Computed values

At the HSE06 on r2SCAN geometries level, 4H-SiC (P63mc) with Bi on 6.25% of the C sites (3.0×10²¹ cm⁻³) (periodic array of neutral dopants, site beside 4 Si (hexagonal), at the undoped r2SCAN lattice, site symmetry 3m, no spin-orbit coupling) (remark: not checked against measurements; another form is close in energy, and other methods may prefer it; one dopant per cell can't show mixed charge states) shows a number of free carriers per dopant in the host's bands of 0.00.
According to TASK on r2SCAN geometries, β-phase Ga₂O₃ (C2/m) doped on Ga sites to In/(In + Ga) = 1.67 at.% (6.3×10²⁰ In atoms/cm³) (periodic array of neutral dopants, site beside 6 O, at the undoped r2SCAN lattice, no spin-orbit coupling) (remark: not checked against measurements) has a number of free carriers per dopant in the host's bands of 0.00.
At the r²SCAN level, 3C-SiC (F-43m) with In on 0.926% of the C sites (4.5×10²⁰ cm⁻³) (periodic array of neutral dopants, at the undoped r2SCAN lattice, no spin-orbit coupling) (remark: not checked against measurements; one dopant per cell can't show mixed charge states) shows a number of free carriers per dopant in the host's bands of 0.00.
According to r²SCAN, 3C-SiC (space group F-43m) doped with 1.8×10²¹ cm⁻³ N occupying 3.7% of the Si sites (periodic array of neutral dopants, at the undoped r2SCAN lattice, site symmetry 3m, no spin-orbit coupling) (remark: not checked against measurements; one dopant per cell can't show mixed charge states) has a number of free carriers per dopant in the host's bands of 0.00.
At the LAK on r2SCAN geometries level, 7.6×10²⁰ cm⁻³ Al-doped SiC (polytype 3C, F-43m, C-site dopant fraction 1.56%) (periodic array of neutral dopants, at the undoped r2SCAN lattice, no spin-orbit coupling) (remark: not checked against measurements; one dopant per cell can't show mixed charge states) shows a number of free carriers per dopant in the host's bands of 0.00.
At the r²SCAN level, 3C-SiC (space group F-43m) doped with 1.5×10²¹ cm⁻³ N occupying 3.12% of the Si sites (periodic array of neutral dopants, at the undoped r2SCAN lattice, site symmetry 3m, no spin-orbit coupling) (remark: not checked against measurements; one dopant per cell can't show mixed charge states) shows a number of free carriers per dopant in the host's bands of 0.00.
At the LAK on r2SCAN geometries level, β-phase Ga₂O₃ (C2/m) doped on Ga sites to Sb/(Sb + Ga) = 1.67 at.% (6.3×10²⁰ Sb atoms/cm³) (periodic array of neutral dopants, site beside 6 O, at the undoped r2SCAN lattice, site symmetry m, no spin-orbit coupling) (remark: not checked against measurements; another form is close in energy, and other methods may prefer it; one dopant per cell can't show mixed charge states) shows a number of free carriers per dopant in the host's bands of 0.00.
At the r²SCAN level, ZnO in the P63mc structure containing 5.9×10²⁰ selenium impurities per cubic centimeter on 1.39% of the oxygen lattice positions (periodic array of neutral dopants, at the undoped r2SCAN lattice, no spin-orbit coupling) (remark: not checked against measurements) shows a number of free carriers per dopant in the host's bands of 0.00.
At the r²SCAN level, P42/mnm SnO₂ containing 8.6×10²⁰ Ti atoms/cm³ in place of 3.12% of the Sn atoms (periodic array of neutral dopants, at the undoped r2SCAN lattice, no spin-orbit coupling) (remark: not checked against measurements) shows a number of free carriers per dopant in the host's bands of 0.00.
At the LAK on r2SCAN geometries level, InP (space group F-43m) doped with 3.1×10²⁰ cm⁻³ O occupying 1.56% of the P sublattice (periodic array of neutral dopants, at the undoped r2SCAN+rVV10 lattice, no spin-orbit coupling) (remark: not checked against measurements; one dopant per cell can't show mixed charge states) shows a number of free carriers per dopant in the host's bands of 0.00.
According to r²SCAN, InP (space group F-43m) doped with 7.3×10²⁰ cm⁻³ C occupying 3.7% of the In sublattice (periodic array of neutral dopants, at the undoped r2SCAN+rVV10 lattice, site symmetry 3m, no spin-orbit coupling) (remark: not checked against measurements; another form is close in energy, and other methods may prefer it; one dopant per cell can't show mixed charge states) has a number of free carriers per dopant in the host's bands of 0.00.
At the LAK on r2SCAN geometries level, 4H-SiC (space group P6₃mc) in which Ge replaces 6.25% of the C atoms (3.0×10²¹ cm⁻³) (periodic array of neutral dopants, site beside 4 Si (hexagonal), at the undoped r2SCAN lattice, site symmetry 3m, no spin-orbit coupling) (remark: not checked against measurements; another form is close in energy, and other methods may prefer it) shows a number of free carriers per dopant in the host's bands of 0.00.
According to r²SCAN, SiGe (F-43m) with N on 6.25% of the Ge sites (1.5×10²¹ cm⁻³) (ordered alloy, periodic array of neutral dopants, at the undoped r2SCAN lattice, site symmetry 3m, no spin-orbit coupling) (remark: not checked against measurements; another form is close in energy, and other methods may prefer it; one dopant per cell can't show mixed charge states) has a number of free carriers per dopant in the host's bands of 0.00.
According to LAK on r2SCAN geometries, GaN in the P63mc structure containing 6.1×10²⁰ silicon impurities per cubic centimeter on 1.39% of the nitrogen lattice positions (periodic array of neutral dopants, at the undoped r2SCAN lattice, no spin-orbit coupling) (remark: not checked against measurements; one dopant per cell can't show mixed charge states) has a number of free carriers per dopant in the host's bands of 0.00.
According to HSE06 on r2SCAN geometries, β-Ga2O3 (C2/m) with Sb on 2.5% of the Ga sites (9.5×10²⁰ cm⁻³) (periodic array of neutral dopants, site beside 6 O, at the undoped r2SCAN lattice, site symmetry m, no spin-orbit coupling) (remark: not checked against measurements; one dopant per cell can't show mixed charge states) has a number of free carriers per dopant in the host's bands of 0.00.
At the HSE06 on r2SCAN geometries level, 4H-SiC (space group P6₃mc) in which Sn replaces 2.78% of the Si atoms (1.3×10²¹ cm⁻³) (periodic array of neutral dopants, site beside 4 C (hexagonal), at the undoped r2SCAN lattice, site symmetry 3m, no spin-orbit coupling) (remark: not checked against measurements; another form is close in energy, and other methods may prefer it) shows a number of free carriers per dopant in the host's bands of 0.00 and a computed gap between the doped cell's filled and empty bands (at the sampled k-points) of 3.109 eV.